- hydroxylated anatase TiO2(001), with 4.7 terminal OH per nm², surface O atom (bonded to H and Ti, and to Zr of the adsorbate; 0.4 Å above the adsorbate-free surface's top heavy atom) beside intact adsorbed ZrCl4, coverage 0.78 per nm²: HSE06 ΔSCF on r2SCAN+rVV10 geometries (remark: its lab check passed, but had no case like this; the real surface's full reconstruction is left out) E_B(O 1s) (adsorbate-free surface E_vac = 0, calibrated to one experimental line) 537.42 eV, E_B(O 1s) − E_B(substrate O 1s) 1.66 eV
- cubic BAs (space group F-43m, #216), in biaxial tension in (110), equal strains in the plane, free along its normal: DFT-r2SCAN ε_⊥ at biaxial strain ε_∥ = 0.8% -0.2 %, ε_⊥ at biaxial strain ε_∥ = 2% -0.5 %, ε_⊥ at biaxial strain ε_∥ = 4% -0.8 %, ε_⊥ at biaxial strain ε_∥ = 6% -1.0 %, ε_⊥ at biaxial strain ε_∥ = 8% -1.2 %, ε_⊥ at biaxial strain ε_∥ = 10% -1.3 %
- orthorhombic TiSi2 (space group Fddd, #70), free-standing (111) nanofilm (thickness 1.24 nm), with a the shortest axis and c the longest, 20 atomic layers, both faces Si-terminated and cut 0.28 Å above the next Si layer, with 4.4 F atoms/nm² adsorbed in an ordered layer on the top face: DFT-r2SCAN perpendicular offset Δz of F above the highest-lying atom of the film 1.56 Å, closest contact distance from adsorbed fluorine to any silicon atom 1.61 Å
- rutile GeO2, clean (110) surface, ordered monolayer of the amine C18H39N (R-NH2 → RNH2*, R = octadecyl), 2.8 molecules per nm², 1 per cell: r2SCAN+rVV10 on rev-vdW-DF2 geometries (remark: not checked against measurements; sensitive to the slab's thickness) reaction energy per molecule relative to the uncoated surface and gas-phase molecules (negative = favorable) -3.47 eV
- In2O3 with an amorphous structure, O atom (neighbours In at 2.11 Å (which has 6 O), In at 2.14 Å (5 O), In at 2.15 Å (6 O), In at 2.25 Å (6 O)), defect-free, quenched sample 6, 1 eV broadening, energy scale calibrated to ZnO's measured peak: LAK with a full core hole on r2SCAN geometries (remark: such values missed their lab check; a learned potential made the glass) O K-edge absorption threshold (taken at a cross-section of 0.25 Mb) 532.05 eV, spectral centroid E_c of the oxygen K-edge absorption in the range 528 to 548 eV 538.18 eV, oxygen K-edge absorption peak energy (1st of 2 peaks) 534.2 eV, photon energy of O K-edge absorption peak 2 of 2 538.5 eV
- Si2H6* → SiH3SiH2* + H* on the Si-terminated NiSi2(111) surface with 1.7 PF3/nm² preadsorbed, 1.15 nm² cell: harmonic transition-state theory on rev-vdW-DF2 (remark: this method missed its lab check on clean surfaces' barriers; an adsorbed state may be short-lived) log10(k_rev/s⁻¹) at 300 °C, per site at unit coverages 1.1
- monoclinic HfO2 (space group P21/c), Sn on Hf's site next to interstitial O, charge +1, spin 1/2, about C1 symmetry, nucleus: O with 1 Sn at 2.03 Å, 2 Hf at 2.08 to 2.13 Å and 1 O at 2.32 Å, 2.32 Å from the atom with the most spin: DD-PBE0 on HSE06 geometries isotropic part of the ¹⁷O hyperfine tensor -13.7 MHz, A_dip(¹⁷O) (A∥ = A_iso + 2A_dip) -12.4 MHz, ¹⁷O C_Q -4.17 MHz, ∫(ρ↑ − ρ↓) dV over the atom's Voronoi cell 0.069 electrons
- amorphous In-Ga-Zn oxide (In:Ga:Zn = 3:2:1), In atom (bonded to 6 O; 3.75 Å from the defect) at interstitial H (charge -1; as H on metal; nearest metals In at 1.8 Å, In at 2.2 Å, Ga at 3.0 Å, Zn at 3.6 Å and In at 3.7 Å): LAK on r2SCAN geometries (remark: such values missed their lab check, which had only other elements; a learned potential made the glass; usually not the lowest form at this charge; includes a lasting rearrangement of the glass) C_Q (e²qQ/h) of ¹¹⁵In 292 MHz
- O DB with two Al back bonds near the amorphous Al2O3/monolayer WSe2 interface, 1.3 Å into the amorphous Al2O3 from interface 1, total charge 0, reaction: O-H → bare O + H on a nearby anion: r2SCAN+rVV10 (remark: one path at one site in one model; may include a change elsewhere in the stack; not checked against measurements) forward activation energy 0.57 eV, reverse activation energy 0.49 eV, ΔE = E_final − E_initial 0.08 eV
- one Nb atom on substrate-free monolayer 1H-MoSe2 with an isolated O_Se point defect in the top Se sublayer: RPBE on r2SCAN+rVV10 geometries (remark: not checked against measurements; a trap on the path costs more to leave; from below, a trap on the path costs more to leave; the highest hop lies on one face, not in the crossing; assumes that the spin changes freely) E_a for penetration of the sheet from above, from the landing site 0.85 eV, bottom-to-top penetration barrier (E_b) from the as-landed adsorbed state 0.28 eV
- zinc-blende SiC (3C, F-43m) with 3.12% Zn substitution on the C sublattice (1.5×10²¹ dopants/cm³), periodic array of neutral dopants, at the undoped r2SCAN lattice, no spin-orbit coupling: DFT-r2SCAN (remark: not checked against measurements; one dopant per cell can't show mixed charge states) number of mobile carriers per dopant in the bands of the host 0.00
- H-Ge(100)(2×1) with one Ge-H bond on each dimer atom, recoil ejection of Ge from the surface, kick along the outward normal to the Ge atom, which has 4 Ge-Ge bonds to the surface and lies 2.72 Å below the highest atom, 1.28 nm² cell at 0 K, one trajectory after a recoil of 10.96 eV: r2SCAN molecular dynamics perpendicular kinetic energy E_⊥ of Ge at 90.62 fs 3.10 eV, perpendicular kinetic energy E_⊥ of Ge at 108.22 fs 2.38 eV, perpendicular kinetic energy E_⊥ of Ge at 130.22 fs 1.69 eV, perpendicular kinetic energy E_⊥ of Ge at 154.42 fs 1.26 eV, perpendicular kinetic energy E_⊥ of Ge at 185.22 fs 0.85 eV, perpendicular kinetic energy E_⊥ of Ge at 222.62 fs 0.54 eV
- reactant complex of the gas-phase protolysis Ta((CH3)3CN)(N(CH3)2)3 + CH3OH → Ta((CH3)3CN)(N(CH3)2)2(CH3O) + HN(CH3)2, singlet: ωB97X-D3(BJ) distance between the Ta and N atoms whose bond is broken in the reaction 2.02 Å, Mayer bond order of the Ta–N bond broken in the reaction 0.97, distance between the H and O atoms whose bond is broken in the reaction 0.97 Å, Mayer bond order of the H–O bond broken in the reaction 0.94, tantalum–oxygen distance for the bond that the reaction forms 3.76 Å, Mayer bond order (MBO) of the Ta–O bond created during the reaction 0.04
- an N dangling bond (backed by two Si) with added OH near the interface of nitrided SiO2 on Si(001), 2.0 Å into the amorphous SiO2 from interface 2: DFT-r2SCAN (remark: one site in one model; this method missed its lab check) O-H bond length, charge state 0 0.972 Å, harmonic ν(O-H) at charge state 0 3588 cm⁻¹, O-H stretch wavenumber with anharmonic correction, charge 0 3371 cm⁻¹, harmonic O–deuterium stretch wavenumber, q = 0 2612 cm⁻¹, anharmonic O-D LVM wavenumber, q = 0 2497 cm⁻¹
- α-Ga2O3 (R-3c) with H on 2.08% of the O sites (1.3×10²¹ cm⁻³), periodic array of neutral dopants, at the undoped r2SCAN lattice, no spin-orbit coupling: LAK on r2SCAN geometries (remark: not checked against measurements) retained spectral weight (unfolded band, Fermi surface) 62 %, H character of the band at the Fermi surface 0.7 %, replaced-atom character of the undoped band at the Fermi surface 1.0 %
- gas-phase ligand exchange Rh(hfac)(CO)2 + Zn(C2H5)2 → Rh(C2H5)(CO)2 + Zn(C2H5)(hfac), hfac: hexafluoroacetylacetonate: ωB97X-D3(BJ) length of the first reactant's rhodium–oxygen bond undergoing reaction 2.05 Å, Mayer bond order of the reacting Rh-O bond in the first reactant 0.74, q_Hirshfeld(Rh) in the first reactant 0.25 e, d(Zn–C) of the reacting bond in the second reactant 1.96 Å, Mayer bond order (MBO) of the reactive Zn–C bond in the second reactant 0.97, Hirshfeld charge on Zn in the second reactant 0.48 e
- cubic CoSi2 (space group Fm-3m, #225), bound Ar–vacancy pair, with the vacancy on the Si site,, Ar next to 4 Co and 6 Si: DFT-r2SCAN lowest of the three local vibrational mode energies of Ar (host atoms fixed) 24 meV, Ar vibrational energy ħω (middle of three modes, frozen host lattice) 24 meV, energy of the highest of the three local vibrational modes of Ar in a frozen host lattice 24 meV
- amorphous Ga-Zn-O with Ga:Zn = 5:1, O atom (bonded to 2 Ga and 1 Zn; 2.48 Å from the defect) at an O vacancy holding two H (charge +2; as one H on metal and a hydroxyl; the missing O was bonded to 2 Ga and 1 Zn; nearest metals Ga at 1.8 Å, Ga at 2.1 Å, Zn at 2.5 Å, Ga at 2.9 Å and Ga at 3.1 Å): DFT-r2SCAN (remark: such values missed their lab check; a learned potential made the glass) C_Q(¹⁷O) 5.29 MHz, η_Q 0.84
- magnesium cluster (n = 5) on a bare MgO(100) substrate, lowest form found, unreacted with the surface: DFT-PBEsol (remark: the same calculation in r2SCAN+rVV10 missed its lab check; a larger cell may hold a lower, longer shape) per-atom dissociation energy of the supported cluster into isolated adatoms 0.30 eV, energy cost of splitting off one atom as an isolated adatom 0.37 eV, formation energy per atom relative to the bulk metal 0.95 eV, E_bind per atom, free-atom reference (positive = stable) 0.77 eV, energy to split into supported clusters of 3 and 2 atoms 0.92 eV
- amorphous In-Ga oxide (In:Ga = 1:5), Ga atom (bonded to 4 O at 1.83 to 1.89 Å), defect-free, quenched sample 6: HSE06 on r2SCAN geometries (remark: such values missed their lab check; a learned potential made the glass) C_Q (e²qQ/h) of ⁷¹Ga -16.8 MHz
- Ta-terminated (0001) face of θ-TaN, ordered monolayer of the phosphonic acid C4H11O3P (R-PO(OH)2 → RPO3H* + ½ H2, R = butyl), 4.48 molecules per nm², 1 per cell: r2SCAN+rVV10 on rev-vdW-DF2 geometries (remark: this kind of calculation missed its lab check; such changes were mostly too negative; its size may be too small, as electrons may leak into the layer) work-function modification Δϕ due to the coating -3.66 eV
- a-InGaZnO4 (6.9 OH/nm²), C atom (bonded to 3 H and C; one of 6 alike) of intact adsorbed SiH2(NHtBu)2, coverage 0.43 per nm²: r2SCAN ΔSCF on r2SCAN+rVV10 geometries (remark: its lab check passed, but had no case like this; one small patch, and a learned potential made the glass; the surface is metastable, as it has a lower form; a bond of the surface opens) E_B(C 1s) (adsorbate-free surface E_vac = 0, calibrated to one experimental line) 289.67 eV
- otherwise H-terminated Si(001)-(2×1) with rebonded SB steps, reaction SiH2CH3* + H* → SiH2* + CH4(g) (elimination from an adsorbed fragment; the group's CH3 leaves with the other site's H) at two neighbouring rebonded atoms at a step's foot (Si-SiH2CH3 and Si-H), 4.73 nm² cell: HSE06-D3(BJ)//r2SCAN+rVV10 (remark: not checked against measurements; other bonds change too; the path's product lies well above the lowest) ΔE‡_rev (adsorbed products) 1.84 eV
- monolayer of GaInTe3 adopting the α-In2Se3 structure, layer sequence Te–In–Te–Ga–Te from top to bottom, the polar form is the one with its fourfold metal below, in a form that is polar, but stacked as AbBaC, on the polar form's lattice: r2SCAN+rVV10 (remark: not checked against measurements; the gap closes away from the polar form, so it's sensitive to the k-mesh) relative energy (polar phase set to zero) 10.65 meV per 5-atom cell